Calculated properties

Within HSE06 on r2SCAN geometries, an O atom (bonded to 2 Ga and 1 Zn; 2.78 Å from the defect) at an O vacancy holding two H (charge +2; as one H on metal and a hydroxyl; the missing O was bonded to 2 Ga and 1 Zn; nearest metals Ga at 1.8 Å, Ga at 1.9 Å, Zn at 2.5 Å, Zn at 3.9 Å and Ga at 3.9 Å) in amorphous form of InGaZnO4 (remark: such values missed their lab check; a learned potential made the glass) is found to have a C_Q(¹⁷O) of 4.88 MHz.
An O atom (bonded to 2 In and 1 Ga; 3.98 Å from the defect) at an O vacancy holding two H (charge +2; as one H on metal and a hydroxyl; the missing O was bonded to 1 In and 3 Zn; nearest metals Zn at 2.0 Å, Zn at 2.0 Å, In at 2.1 Å, Zn at 2.4 Å and Zn at 3.6 Å) in amorphous In-Ga-Zn oxide (In:Ga:Zn = 1:1:2) was studied in r2SCAN meta-GGA (remark: such values missed their lab check; a learned potential made the glass), where its C_Q(¹⁷O) equals 4.90 MHz and its electric field gradient asymmetry parameter equals 0.80.
Within r2SCAN with semicore states, an O atom (bonded to 3 In and 1 Zn at 2.07 to 2.20 Å) in amorphous In-Zn oxide (In:Zn = 1:1) (defect-free, quenched sample 3) (remark: such values missed their lab check; a learned potential made the glass; the sign means little, as η is near 1) is found to have a C_Q(¹⁷O) of 1.24 MHz.